wurtzite AlN, Mg–Mg complex (Mg_Al–Mg_Al), charge 0, spin 1, about Cs symmetry, nucleus: N with 3 Al at 1.91 Å and 1 Mg at 2.29 Å, 3.2 Å from the atom with the most spin by PBEsol on HSE06 geometries => ¹⁴N isotropic hyperfine coupling constant 4.35 MHz, ¹⁴N anisotropic hyperfine constant b (A∥ = a + 2b) 8.95 MHz, ¹⁴N quadrupole coupling constant e²qQ/h 2.77 MHz, site spin magnetisation (Voronoi-cell integration) 0.413 electrons
wurtzite GaN, Ru incorporated on the Ga sublattice (Ru_Ga), charge -1, spin 2, about Cs symmetry, nucleus: N with 3 Ga at 1.90 Å and 1 Ru at 2.13 Å, 2.13 Å from the atom with the most spin by PBEsol on HSE06 geometries (remark: the ground state is unsure) => ¹⁴N isotropic hyperfine coupling constant 3.37 MHz, ¹⁴N anisotropic hyperfine constant b (A∥ = a + 2b) 0.76 MHz, ¹⁴N quadrupole coupling constant e²qQ/h -0.79 MHz, site spin magnetisation (Voronoi-cell integration) 0.185 electrons
zinc-blende BN, antisite N on the B sublattice (N_B), charge -1, spin 1/2, about Cs symmetry, nucleus: N with 3 B at 1.48 to 1.51 Å, with the most spin by PBEsol on HSE06 geometries => ¹⁴N isotropic hyperfine coupling constant 54.3 MHz, ¹⁴N anisotropic hyperfine constant b (A∥ = a + 2b) 21.1 MHz, ¹⁴N quadrupole coupling constant e²qQ/h -0.49 MHz, site spin magnetisation (Voronoi-cell integration) 0.365 electrons